Computed values

[DFT-HSE06] alpha-Al₂O₃ [#167], Cᵢ center, q = +4: distance from C to O (the 3 nearest O) = 1.29 Å, stretching force constant between C and O (the 3 nearest O) = 36.6 eV/Å²
[DFT-r2SCAN] monoclinic HfO2 [P21/c], C on Hf's site, charge -4, C relaxed off the site, like an interstitial beside a vacancy: distance from C to O (the nearest O among the neighbors of C and of its starting site) = 1.46 Å, stretching force constant between C and O (the nearest O among the neighbors of C and of its starting site) = 9.7 eV/Å², distance from C to O (the 2nd nearest O among the neighbors of C and of its starting site) = 1.46 Å, stretching force constant between C and O (the 2nd nearest O among the neighbors of C and of its starting site) = 11.3 eV/Å², distance from C to Hf (the nearest Hf among the neighbors of C and of its starting site) = 2.20 Å, stretching force constant between C and Hf (the nearest Hf among the neighbors of C and of its starting site) = 11.3 eV/Å²